Cl diffusion along the Σ17 (410)[001] symmetric tilt grain boundary in fcc Cu / DFT-PBEsol (remark: the same calculation in r2SCAN missed its lab check) / ΔE<sub>seg</sub> (reference: most stable solute site in bulk Cu, negative = segregation favored) -1.35 eV
Bi hopping along the coincidence-site interface of Cu(111) with Si-terminated cubic 3C-SiC(111), periodic interface cell with 13:9 surface cells, 13.9° between the lattices, SiC strain -1.4% × -1.4% / DFT-PBEsol (remark: the same calculation in r2SCAN missed its lab check; an idealized interface) / ΔE<sub>seg</sub> (reference: most stable solute site in bulk Cu, negative = segregation favored) -0.53 eV